hydroxylated anatase TiO2(001), with 4.7 terminal OH per nm², surface O atom (bonded to 2 Ti, and to Ti of the adsorbate; 1.2 Å below the adsorbate-free surface's top heavy atom) beside the adsorbed product of the step O-H* + O-Ti(NMe2)3* → (O)2Ti(NMe2)2* + HNMe2 (earlier: Ti(NMe2)4 binds at O-H and loses NMe2 as HNMe2), coverage 0.78 per nm² by PBEsol ΔSCF on r2SCAN+rVV10 geometries (remark: its lab check passed, but had no case like this; the real surface's full reconstruction is left out; the product may have lower forms) -> O 1s XPS binding energy referred to the vacuum level of the surface before adsorption and calibrated to a single measured peak 535.07 eV, O 1s binding energy shift relative to the substrate peak -0.62 eV
V-doped monoclinic Hf$_{0.5}$Zr$_{0.5}$O$_2$ (P21/c) with 12.5% of cation sites doped and charge-compensating cation vacancies on 3.12% of cation sites, stress-free, one quasi-random Zr14Hf13V4O64 cell by r2SCAN+rVV10 -> mean static k value at fixed strain 20.6, minimum principal static dielectric constant (clamped, constant strain) 17.0, middle principal static relative permittivity at fixed strain 21.6, maximum principal static dielectric constant, strain-clamped 23.1
the gas-phase reaction Zr(NHEt)(NMe2)3 → ZrH(NMe2)3 + HN=CHMe by CCSD(T)//PBE0-D3(BJ) (remark: not checked against measurements; the saddle lies below the separated products) -> ΔH^‡(298 K), single step 158.9 kJ/mol
Hf$_2$Si$_2$O$_5$N$_2$ (amorphous), reaction Hf-N + NH3 → Hf-NH2 + H-N of one molecule with one Hf-N bond, at one 2.06 Å bond picked for a low transition state, with the attacked Hf bonded to 3 O and 2 N, and the leaving N to 4 Hf at angles of 94°, 103° and 136° to the bond by rev-vdW-DF2 on r2SCAN+rVV10 geometries (remark: barely checked against measurements; a learned potential made the glass; other bonds change too; probably about 0.2 eV too low, to judge by coupled cluster on molecules; the search is unsure in glasses with a metal; the attacked bond doesn't fully break) -> transition state energy E$_{TS}$ (referenced to the free gas and pristine glass) 0.17 eV, transition-state energy above the molecule's lowest state beside the bond 1.42 eV
amorphous YAl (a-YAl), melt-quenched by r2SCAN on PBEsol geometries (remark: even the perfect host changes shape in PBEsol, so it may not keep this structure; a learned potential made the glass) -> approximate fractional Y character of the projected DOS at ε$_F$ 90 %, approximate fractional Al character of the projected DOS at ε$_F$ 10 %
Hf substituting for one Ta atom at a depth of 4.0 Å in Al-terminated Al$_3$Ta(110) by r2SCAN+rVV10 on rescaled rev-vdW-DF2 geometries (remark: the same calculation in rev-vdW-DF2 missed its lab check on pure metals) -> substitutional energy of Hf at the Ta site (μ_Hf and μ_Ta from the pure solids) -0.07 eV
PtTe (space group R-3m), r2SCAN structure by LAK + Boltzmann transport with a constant mean free path (remark: not checked against measurements; without dispersion, so weakly bound layers or chains may lie too far apart) -> three-axis average of the transverse orbital MR at a field-mean free path product of 100 T nm 0.67 %, three-axis average of the transverse orbital MR at a field-mean free path product of 1000 T nm 24 %, longitudinal Lorentz-force magnetoresistance Δρ/ρ$_0$ (three-axis mean, B × mean free path = 100 T nm) 0.57 %, longitudinal Lorentz-force magnetoresistance Δρ/ρ$_0$ (three-axis mean, B × mean free path = 1000 T nm) 23 %
bixbyite In$_2$O$_3$, interstitial nitrogen (N$_{\mathrm{i}}$), charge +1, spin 1, about C1 symmetry by HSE06 (remark: such values missed their lab check; not corrected for spin contamination) -> electron spin dipole-dipole part of the fine-structure parameter D 33944 MHz, magnitude of the zero-field splitting parameter E (spin-spin contribution only) 329 MHz